Computed values

The band of the bend of OH bonded to Si (mixed with the rock of CH3 bonded to Si; the lower in wavenumber of 2 such; one mode per cell) at the reacting site after the step O-H* + SiMe3(NMe2) → O-SiMe3* + HNMe2 on α-quartz SiO2(0001) with 9.7 geminal silanols per nm² (1.4 nm² cell) was studied in GGA-PBEsol (remark: such values missed their lab check in r2SCAN+rVV10; the product may have lower forms), where its harmonic vibrational wavenumber ν̃ equals 833 cm^-1.